DFT results

| formula | system | theory | remark | relative potential energy (reference: substrate at rest, projectile far from the surface) [eV] |
|---|---|---|---|---|
| bare α-SiO2 (quartz) (0001), siloxane-closed | one impact of a neutral 25 eV Ar atom, incident along the normal, aimed at a point 0.1 Å from the highest Si atom, on a line that passes 1.57 Å from O at the top and 1.51 Å from O 0.1 Å below the top, slab at 0 K, at the moment of the greatest force on the projectile | r²SCAN | not checked against measurements; one trajectory, not a mean | 15.79 |
| amorphous HfO2 with 6.7 OH per nm² | one impact of a neutral 25 eV Ar atom, incident along the normal, on a line that passes 1.81 Å from H 0.8 Å below the top and 1.95 Å from O 1.2 Å below the top, slab at 0 K, at the moment of the greatest force on the projectile | RPBE on r2SCAN geometries | not checked against measurements; one trajectory, not a mean; a learned potential made the glass | 14.08 |